AlAs, nearest-neighbor Be$_\text{Al}$–O$_\text{As}$ pair, net charge 0 e by r²SCAN (remark: such values missed their lab check; one k-point can split like atoms by about 0.3 eV) => initial-state As 3d BE shift vs. the perfect crystal (avg. of 3 atoms, 3.0 Å from defect center) -0.16 eV, initial-state As 3d BE shift vs. the perfect crystal (avg. of 4 atoms, 4.0 Å from defect center) 0.10 eV, initial-state As 3d BE shift vs. the perfect crystal (avg. of 3 atoms, 5.1 Å from defect center) 0.02 eV